## BaMn2Bi2 (I4/mmm), (100) surface, 9.1 Å film
PBEsol results
remark: not the ground state
total magnetic moment per atom: 1.55 Bohr magnetons per atom

## GdP5 (P21/m), (001) surface, 15.5 Å film
PBEsol results
electron affinity (EA): 4.74 eV

## MoIr3 (P63/mmc), (0001) surface, 4.4 Å film
r2SCAN results
average nearest-neighbour interatomic distance: 2.563 Å
slab thickness between the outermost nuclei: 2.066 Å
minimum distance between any two atoms: 2.563 Å

## Li$_2$RbSbBr$_6$(10$\bar{1}$0) surface (R$\bar{3}$), 7.9 Å film
HISS+SOC results
electron affinity (EA): 4.33 eV

## RhRuNbSc (F$\bar{4}$3m), neutral Ru vacancy (V$_{Ru}$), 32-atom cell, from the pure elements
PBEsol results
E$_f$: 1.60 eV

## Ni$_3$Fr$_2$S$_4$ (Fmmm), neutral Fr vacancy (V$_{Fr}$), 36-atom cell, from the pure elements
BEEF-vdW results
remark: doubtful: it includes the strain energy of another functional's geometry
E$_f$: 2.03 eV

## Ag$_3$Pt (Pm$\bar{3}$m), Ga replacing Ag (Ga$_{Ag}$), 1 in 24
r2SCAN+SOC results
N(E) within ~0.4 eV of E$_F$: 0.263 states/eV per atom

## ordered Ni$_3$Sn$_{0.5}$Ge$_{0.5}$Se$_4$ (Imm2)
HSE06 results
remark: doubtful: it includes the strain energy of another functional's geometry
formation energy referenced to the Amm2 phases of Ni$_3$GeSe$_4$ and Ni$_3$SnSe$_4$: 0.973 meV/atom

## Pt5Ge2 (C2/c), (001) surface, 11.1 Å film
HISS results
vacuum work function: 4.87 eV

## Ni$_6$Pt$_6$CoFe (Cm)
SevenNet-0 (machine-learned potential) results
formation enthalpy: 0.09 eV/atom

## ZnAu$_4$Ge (Fddd), neutral Ge vacancy (V$_{Ge}$), 36-atom cell
PBEsol results
N(E) within ~0.4 eV of E$_F$: 0.361 states/eV per atom

## In2BiO5 (C2/c), (110) surface, 10.0 Å film
r2SCAN results
remark: doubtful: the cells may differ in a second way, such as a distortion that only some of them made, so their differences needn't come from the stated change
electron affinity (EA): 5.35 eV

## ordered Sc$_{0.5}$Al$_{0.5}$N, (001) film, about 8 Å thick ({100} on the underlying cubic axes)
PBEsol results
cell parameter a: 3.063 Å
average nearest-neighbour interatomic distance: 1.994 Å
thickness excluding van der Waals radii: 6.045 Å

## Al$_3$Zr$_2$(110) surface (P4/m), 4.7 Å film
r2SCAN results
vacuum work function: 3.60 eV

## Hf2TaRu (P4/mmm), (110) surface, 4.5 Å film
MS1 results
N(E) within ~0.2 eV of E$_F$: 0.967 states/eV per atom

## K2NaRhH6 (P-3m1), neutral H vacancy, 30-atom cell, from the pure elements
PBEsol results
E$_f$: 1.46 eV